Simulation summary

- YRh2P2 in P4/nmm: r²SCAN (remark: metallic, and in good metals electrons carry most of the heat) bulk over shear modulus 2.85, longitudinal sound speed 5.88 km/s, transverse sound speed 2.87 km/s, mean sound speed 3.23 km/s, Debye temperature 382 K, minimum lattice thermal conductivity 1.0 W/(m K)
- Sn2TaSe6 in C2/m: r2SCAN+rVV10 (remark: metallic, and in good metals electrons carry most of the heat) bulk over shear modulus 1.74, longitudinal sound speed 2.99 km/s, transverse sound speed 1.70 km/s, mean sound speed 1.89 km/s, Debye temperature 190 K, minimum lattice thermal conductivity 0.41 W/(m K)
- Sc6Zn5Sn in Cmmm, #65: r²SCAN (remark: metallic, and in good metals electrons carry most of the heat) bulk over shear modulus 1.87, longitudinal sound speed 5.17 km/s, transverse sound speed 2.89 km/s, mean sound speed 3.22 km/s, Debye temperature 358 K, minimum lattice thermal conductivity 0.85 W/(m K)
- Ba5P9 in Fdd2, #43: r2SCAN+rVV10 (remark: metallic, and in good metals electrons carry most of the heat) bulk over shear modulus 2.13, longitudinal sound speed 4.11 km/s, transverse sound speed 2.21 km/s, mean sound speed 2.47 km/s, Debye temperature 244 K, minimum lattice thermal conductivity 0.52 W/(m K)
- AuZn4 in I4/m, #87: r²SCAN (remark: metallic, and in good metals electrons carry most of the heat) bulk over shear modulus 5.31, longitudinal sound speed 3.64 km/s, transverse sound speed 1.41 km/s, mean sound speed 1.60 km/s, Debye temperature 195 K, minimum lattice thermal conductivity 0.60 W/(m K)
- Nd3NiGaS7 in P63: r²SCAN bulk over shear modulus 1.95, longitudinal sound speed 4.61 km/s, transverse sound speed 2.55 km/s, mean sound speed 2.84 km/s, Debye temperature 302 K, minimum lattice thermal conductivity 0.69 W/(m K)
- Zr2V4Zn3N3 in C2/c, #15: r²SCAN (remark: metallic, and in good metals electrons carry most of the heat) bulk over shear modulus 1.50, longitudinal sound speed 6.99 km/s, transverse sound speed 4.15 km/s, mean sound speed 4.60 km/s, Debye temperature 590 K, minimum lattice thermal conductivity 1.6 W/(m K)
- Ti4WGe3 in I4/mcm, #140: r²SCAN (remark: metallic, and in good metals electrons carry most of the heat) bulk over shear modulus 1.89, longitudinal sound speed 5.99 km/s, transverse sound speed 3.33 km/s, mean sound speed 3.71 km/s, Debye temperature 442 K, minimum lattice thermal conductivity 1.1 W/(m K)
- CaBiFe2O6 in R3, #146: r2SCAN+U bulk over shear modulus 2.17, longitudinal sound speed 6.01 km/s, transverse sound speed 3.21 km/s, mean sound speed 3.59 km/s, Debye temperature 467 K, minimum lattice thermal conductivity 1.3 W/(m K)
- Ba2MgZrS5 in Cmc2_1, #36: r2SCAN+rVV10 bulk over shear modulus 1.82, longitudinal sound speed 4.54 km/s, transverse sound speed 2.56 km/s, mean sound speed 2.84 km/s, Debye temperature 288 K, minimum lattice thermal conductivity 0.62 W/(m K)
- ThNi2Si2 in I4/mmm, #139: r²SCAN (remark: metallic, and in good metals electrons carry most of the heat) bulk over shear modulus 1.95, longitudinal sound speed 5.61 km/s, transverse sound speed 3.10 km/s, mean sound speed 3.45 km/s, Debye temperature 410 K, minimum lattice thermal conductivity 1.0 W/(m K)
- cesium europium tribromide (CsEuBr3) in Pnma, #62: r2SCAN+rVV10 bulk over shear modulus 2.58, longitudinal sound speed 2.60 km/s, transverse sound speed 1.31 km/s, mean sound speed 1.47 km/s, Debye temperature 129 K, minimum lattice thermal conductivity 0.25 W/(m K)
- Ti2W2Rh in I4/mmm, #139: r²SCAN (remark: metallic, and in good metals electrons carry most of the heat) bulk over shear modulus 2.15, longitudinal sound speed 5.48 km/s, transverse sound speed 2.94 km/s, mean sound speed 3.28 km/s, Debye temperature 393 K, minimum lattice thermal conductivity 1.0 W/(m K)
- CaIr2Si in I41/amd: r²SCAN (remark: metallic, and in good metals electrons carry most of the heat) bulk over shear modulus 2.48, longitudinal sound speed 4.84 km/s, transverse sound speed 2.47 km/s, mean sound speed 2.77 km/s, Debye temperature 315 K, minimum lattice thermal conductivity 0.79 W/(m K)
- MgSc2HfN4 in P2/m, #10: r²SCAN bulk over shear modulus 1.29, longitudinal sound speed 8.20 km/s, transverse sound speed 5.07 km/s, mean sound speed 5.59 km/s, Debye temperature 743 K, minimum lattice thermal conductivity 2.0 W/(m K)
- Ni2RuZn in P4/mmm: r²SCAN (remark: metallic, and in good metals electrons carry most of the heat) bulk over shear modulus 2.15, longitudinal sound speed 5.80 km/s, transverse sound speed 3.11 km/s, mean sound speed 3.47 km/s, Debye temperature 453 K, minimum lattice thermal conductivity 1.3 W/(m K)